Simulation summary

Formula	System	Functional	Remark	Result
*IrH(PF3)4 → *Ir(PF3)4 + *H on NH*-precovered Ir(111), 5.6 NH* nm⁻²	1.61 nm² cell	optB88-vdW//rev-vdW-DF2	the same calculation in rev-vdW-DF2 missed its lab check on clean surfaces' barriers; the layer has a lower arrangement that the search missed; the search may have missed a lower arrangement of the layer	barrier height from the adsorbed reactant to the transition state 0.49 eV; transition-state energy relative to the gas-phase reactant -0.54 eV
Al(CH3)(ads) → Al(ads) + CH3(ads) on Ni2Al3(10-11), Al termination	-	rev-vdW-DF2	this method missed its lab check; the barrier may be too low, as DFT didn't follow the whole path	barrier height from the adsorbed reactant to the transition state 0.72 eV